Compound, Symmetry, System, Method, Remark, Segregation energy per Bi atom from the bulk to the relaxed fracture surface (negative for an embrittler) [eV], "Change in relaxed work of separation ΔW_sep/W_sep,0 relative to the pure crystal [%]"
iridium, Fm-3m, "decohesion at a (111) layer of bismuth atoms substituting for iridium, 3.91 Bi per nm² or 1 per 4 primitive cells of the plane, neutral cell, cut between atomic planes 2.22 Å apart", DFT (r2SCAN), this method missed its lab check, -3.62, -45.0